{"compound": "Mo2GaC", "space_group": "R3m", "method": "optPBE-vdW", "wavenumber of the lowest-lying optical phonon at the Brillouin zone centre (negative if imaginary) [cm-1]": 109.9}